DFT results

The V_C^{0} defect (site 3 of 4) in Nb2TaC3 (P2/m) (24-atom supercell, elemental reference states) was studied in DFT-r2SCAN, where its formation enthalpy equals 0.7 eV. The V_C^{0} defect in Hf4CN3 (Pm-3m) (32-atom supercell, elemental reference states) was studied in DFT-r2SCAN, where its formation enthalpy equals 2.2 eV. Within DFT-r2SCAN, the V_P^{0} defect (site 4 of 4) in Hf3Si3P8 (C2) (28-atom supercell, elemental reference states) is found to have a formation enthalpy of 1.3 eV. Within PBE+D3, a neutral S vacancy (next to 3 Al and 1 Cu) in CuAl5S8 (F-43m) (28-atom cell, from the pure elements) (remark: doubtful: it includes the strain energy of another functional's geometry) is found to have a formation enthalpy of 4.1 eV.